| Compound | Space group | System | Method | Remark | Surface formation energy [J m⁻²] |
|---|---|---|---|---|---|
| TaPt₅ | C2/m, no. 12 | (100) slab, t_film = 12.6 Å | mBEEF | doubtful: it includes the strain energy of another functional's geometry | 2.02 |